DFT results

[HSE] TiNiGe half-Heusler: computed bandgap = 0.89 eV
[r²SCAN] SrTiSb [I4/mmm], +1% biaxial strain in the (110) plane: atomic volume = 28.1 Å^3/atom
[LDA] tetragonal IrCu4Al5 [P4/m]: enthalpy of formation = -0.37 eV/atom
[r²SCAN] rhombohedral CaAl4As4Se [R3m]: atomic volume = 24.8 Å^3/atom
[LDA] Co3Rh [Pm-3m]: DOS near EF (about ±0.2 eV) = 1.501 states/eV per atom, average band velocity magnitude at EF = 2.881 10⁵ m/s, degree of spin polarisation around EF = -38.22 %, largest atomic spin magnetic moment = 1.658 Bohr magnetons
[TPSS] rhombohedral copper aluminium ditelluride [R3m]: DOS near EF (about ±0.2 eV) = 0.077 states/eV per atom
[PET-OMat-S (machine-learned potential)] tetragonal HfGaAl2 [P4/mmm]: G_Hill = 49.99 GPa, E_VRH = 127.9 GPa, elastic stiffness c11 = 161.3 GPa, elastic stiffness c12 = 74.36 GPa, elastic stiffness c13 = 64.05 GPa, elastic stiffness c33 = 143.4 GPa
[r²SCAN] tetragonal ordered VNi2Al0.5Ga2.5 [I4/mmm]: atomic volume = 12.5 Å^3/atom
[GGA-PBEsol] tetragonal SrMgScPt2 [I-4m2], at the lattice parameters of SrMgTiPt2: computed bandgap = 0.00 eV
[HSE] cubic boron nitride, applied [110]–[001] shear of +2.25%: computed bandgap = 5.86 eV [experimental value: unstrained BN (cubic, F-43m): band gap 6.0 eV]
[GGA-PBEsol] rhombohedral TiTa3V2N6 [R32]: lowest zone-center optical phonon frequency (negative if imaginary) = 167.2 1/cm, ρph(300 K) in the ab plane = 40.64 uOhm cm, phonon contribution to the c-axis resistivity at 300 K = 22.60 uOhm cm, electron-phonon coupling strength λ = 0.301, average distance an electron travels between collisions at 300 K = 6.133 nm
[GGA-PBEsol] tetragonal Ba2InO4 [I4/mmm]: G_Hill = 43.64 GPa, E_VRH = 113.4 GPa, elastic stiffness c11 = 158.4 GPa, elastic stiffness c12 = 53.74 GPa, elastic stiffness c13 = 63.57 GPa, elastic stiffness c33 = 172.5 GPa
[HSE] orthorhombic InAl2P3 [Imm2]: computed lowest direct bandgap = 2.354 eV
[HSE] hexagonal Ti6HfAl [P-6m2], +1% equibiaxial strain in (0001): lowest zone-center optical phonon frequency (negative if imaginary) = -66.66 1/cm
[HSEsol] Al2Ga3P3Se3 [Pm]: computed bandgap = 1.71 eV
[GGA-PBEsol] monoclinic MgCu2SiTe3Se [Cm]: conduction-band effective mass = 0.10 m0
[r²SCAN] monoclinic Cd2ScPd2 [C2/m] (remark: without LO-TO splitting): highest phonon wavenumber at q = 0 (without LO–TO splitting) = 217 1/cm
[r²SCAN] LaYMo2N6 [Pm], -2.4% uniaxial strain along [001]: static dielectric constant ε0 = 25.5
[optB88-vdW] orthorhombic La2Cu2Sn [Immm]: DOS near EF (about ±0.2 eV) = 0.789 states/eV per atom
[optB88-vdW] monoclinic InGaSSe2 [Cc]: computed bandgap = 1.43 eV
[GGA-PBEsol] tetragonal ordered Sr0.5Ca1.5AuSb [P-4m2] (remark: doubtful: the gap is so narrow that the bands may be inverted): hole effective mass (harmonic mean over directions) = 0.076 m0
[r²SCAN] rhombohedral ordered Mg0.75Zn0.25Ge2 [R-3m] (remark: without LO-TO splitting): highest phonon wavenumber at q = 0 (without LO–TO splitting) = 283 1/cm
[LDA] hexagonal SrPt2Cu3 [P6/mmm], at the lattice parameters of SrPt2Au3: DOS near EF (about ±0.2 eV) = 0.420 states/eV per atom
[GGA-PBEsol] GeSi2 [Imma], -3% biaxial strain in the (001) plane: unit cell dimension a = 3.780 Å, unit-cell edge length b = 11.32 Å, cell length c = 5.626 Å, mass density = 3.553 g cm⁻³, average nearest-neighbor distance = 2.339 Å, shortest Si–neighbor distance in the first coordination shell = 2.323 Å